Calculated properties

When the reaction Si-O + HF → Si-F + H-O of one molecule with one Si-O bond in amorphous Hf2Si2O5N2 (at one 1.68 Å bond picked as typical, with the attacked Si bonded to 2 O and 2 N, and the leaving O to 1 Si and 2 Hf at angles of 92° and 127° to the bond) is calculated with PBE0-D3(BJ) on r2SCAN+rVV10 geometries (remark: the same calculation in r2SCAN+rVV10 missed its lab check on reaction energies; a learned potential made the glass; other bonds change too; the search is unsure in glasses with a metal; the attacked bond doesn't fully break), the reaction energy ΔE referenced to the isolated molecule and the bare glass, negative if favorable is -0.10 eV.
We ran optB88-vdW//rev-vdW-DF2 on C2H4* decomposition to CH2CH* + H* on the Si termination of C49-TiSi2(021) in the a < c < b cell setting (remark: not checked against measurements) and found that its reaction energy with each species adsorbed separately is -0.07 eV.
We ran rev-vdW-DF2 on the reaction IrH(CO)3* + H* → Ir(CO)3* + H2* on the Al/Ir-terminated IrAl(110) surface (remark: this method puts whole depositions too far uphill) and found that its reaction energy with each species adsorbed separately is 0.60 eV.
When the reaction H2O* + O* → 2 OH* on Mo(110) is calculated with RPBE//rev-vdW-DF2 (remark: not checked against measurements), the reaction energy with each species adsorbed separately is -0.06 eV.
When the reaction SiH3OC(CF3)(CHC(CF3)(O))* → SiH2OC(CF3)(CHC(CF3)(O))* + H* on Ir(211) is calculated with optB88-vdW//rev-vdW-DF2 (remark: not checked against measurements; a pose with a barely broken bond is lower), the reaction energy with each species adsorbed separately is -1.64 eV.
When the reaction of adsorbed C6H6 with adsorbed O to form adsorbed cyclic CCHCHCHCHCH and adsorbed OH on Ru(0001) is calculated with r2SCAN+rVV10//rev-vdW-DF2 (remark: not checked against measurements), the reaction energy with each species adsorbed separately is 1.07 eV.
When the reaction H* + H* → H2(g) (recombinative desorption; both atoms leave one Ge atom) with both atoms from the first of two neighbouring top atoms that aren't dimerised (GeH-H and GeH-H) on H-covered Si(001)-2×1, with its top three layers of Ge (2.36 nm² cell) is calculated with r2SCAN+rVV10 (remark: not checked against measurements), the E_rxn to fully separated products is 0.84 eV and the reaction energy to the adsorbed products, before desorption is 1.07 eV.
When the reaction CN* → C* + N* on Si-terminated PtSi(011) (axes b < a < c) is calculated with r2SCAN+rVV10//rev-vdW-DF2 (remark: not checked against measurements; the surface itself rearranges), the reaction energy with each species adsorbed separately is 2.57 eV.